Calculated properties

- LiFeTi2O6 (R3): r2SCAN+U largest local moment 3.94 μ_B, magnetic polarization J 0.00 T, E(lowest non-FM order) − E(FM) -2 meV per magnetic atom
- Gd2W3O12 (Ia-3d): r2SCAN (remark: the magnetic order is undecided) largest local moment 6.86 μ_B, magnetic polarization J 0.00 T, E(lowest non-FM order) − E(FM) 0.0 meV per magnetic atom
- La2MnO4 (P42/ncm): r2SCAN+U largest local moment 4.02 μ_B, magnetic polarization J 0.00 T, E(lowest non-FM order) − E(FM) -63 meV per magnetic atom
- K₅Ni₂O₄F (P4/nmm, #129): r2SCAN+U largest local moment 1.36 μ_B, magnetic polarization J 0.00 T, E(lowest non-FM order) − E(FM) -6 meV per magnetic atom
- NiVO₃ (P-1, #2): r2SCAN+U largest local moment 1.65 μ_B, magnetic polarization J 0.00 T, E(lowest non-FM order) − E(FM) -31 meV per magnetic atom
- EuDy₂Ta₂WN₆ (Cmcm, #63): r2SCAN (remark: 4f moments left out; the magnetic order is undecided) largest local moment 6.46 μ_B, magnetic polarization J 0.56 T, unsigned degree of spin polarisation at EF 76 %, E(lowest non-FM order) − E(FM) 2 meV per magnetic atom
- MnSe (P6₃/mmc, #194): HSE06 largest local moment 4.42 μ_B, magnetic polarization J 0.00 T, E(lowest non-FM order) − E(FM) -70 meV per magnetic atom
- CoSnNb2O8 (C2/m): r2SCAN+U largest local moment 2.61 μ_B, magnetic polarization J 0.00 T, E(lowest non-FM order) − E(FM) -3 meV per magnetic atom
- NiCr₂O₇ (P6₃/m, #176): r2SCAN+U (remark: the magnetic order is undecided) largest local moment 1.67 μ_B, magnetic polarization J 0.00 T, E(lowest non-FM order) − E(FM) 0.0 meV per magnetic atom
- CoFe₂Te₃ (Pmmn, #59): r2SCAN largest local moment 3.15 μ_B, magnetic polarization J 0.00 T, E(lowest non-FM order) − E(FM) -85 meV per magnetic atom
- Zr₅CuAlTe₂ (Cmc2₁, #36): r2SCAN+rVV10 (remark: the magnetic order is undecided) largest local moment 0.13 μ_B, magnetic polarization J 0.04 T, unsigned degree of spin polarisation at EF 13 %, E(lowest non-FM order) − E(FM) 1 meV per magnetic atom
- Y2Fe3Co (R-3m): r2SCAN largest local moment 2.68 μ_B, magnetic polarization J 0.81 T, unsigned degree of spin polarisation at EF 16 %, E(lowest non-FM order) − E(FM) 149 meV per magnetic atom
- RbCrVO₃F₃ (Cc, #9): r2SCAN+U largest local moment 2.35 μ_B, magnetic polarization J 0.00 T, E(lowest non-FM order) − E(FM) -4 meV per magnetic atom
- K2Mn3Fe2O10 (C2/m): r2SCAN+U (remark: the magnetic order is undecided) largest local moment 3.97 μ_B, magnetic polarization J 0.05 T, E(lowest non-FM order) − E(FM) -34 meV per magnetic atom
- ZrWCo (Imma): r2SCAN largest local moment 1.38 μ_B, magnetic polarization J 0.00 T, unsigned degree of spin polarisation at EF 0.00 %, E(lowest non-FM order) − E(FM) -23 meV per magnetic atom
- NiV₂O₆ (R3, #146): r2SCAN+U largest local moment 1.64 μ_B, magnetic polarization J 0.00 T, E(lowest non-FM order) − E(FM) -0.5 meV per magnetic atom